{"compound": "a bilayer of HfSSe (Se-Hf-S from the bottom) on SnS2 sliding from AbC AbC to AbC BcA stacking", "system": "sites lettered from the bottom, anions in capitals, strained to a common lattice", "method": "LDA", "remark": "not checked against measurements; the LDA lacks long-range dispersion", "interlayer binding energy for AbC AbC stacking [meV/Å²]": 12.70}